formula & space group & system & method & result \\
\hline
Zr3As & Pm-3n & - & DFT-r2SCAN & D(E) averaged from about 0.2 eV below to about 0.2 eV above EF 1.191 states/eV per atom \\
Ti3TaNb2Mo3Al3 & Cmm2 & - & TPSS & D(E) averaged from about 0.4 eV below to about 0.4 eV above EF 0.572 states/eV per atom \\
LaNiGe2Si & I4mm & - & r²SCAN+rVV10 & ρλ along the c-axis 46.89 10⁻¹⁶ Ω m² \\
InGa2BSb3P & Cm & +1% biaxial strain in the (010) plane & DFT-PBEsol & lowest ω_opt(Γ) (< 0 if imaginary) 33.01 cm^-1 \\